Computed values

formula; symmetry; system; functional; remark; result
Ca5Al6O14; Cmc21; holes; HSE06 + SOC; The holes are so heavy that they may hop rather than move in bands, which the calculation assumes; "Seebeck coefficient α for a doping density of 1e+18/cm³ at 900 K 856 μV/K; Seebeck coefficient α for a doping density of 1e+19/cm³ at 900 K 658 μV/K; Seebeck coefficient α for a doping density of 1e+20/cm³ at 900 K 460 μV/K; Seebeck coefficient α for a doping density of 1e+21/cm³ at 900 K 263 μV/K"
Ba2YInSe5; No. 36; evaluated at temperature T = 300 K; r2SCAN+rVV10; -; "κ_L,a 2.9 W/m·K; b-direction phonon thermal conductivity k_ph 0.99 W/m·K; lattice thermal conductivity along the c axis 1.3 W/m·K"
La3MoO7; No. 19; -; r2SCAN+U; -; "O a-axis RMS displacement at 298 K 0.104 angstrom; root-mean-square displacement of oxygen atoms along b at 298 K 0.084 angstrom; rms displacement of O along c at 298 K 0.089 angstrom"
CsHgAsS3; No. 14; -; r2SCAN+rVV10; -; "phonon free energy at 50 K 27 meV atom⁻¹; phonon free energy at 100 K 20 meV atom⁻¹; phonon free energy at 200 K -7 meV atom⁻¹; phonon free energy at 298 K -44 meV atom⁻¹; phonon free energy at 600 K -202 meV atom⁻¹; phonon free energy at 1000 K -470 meV atom⁻¹"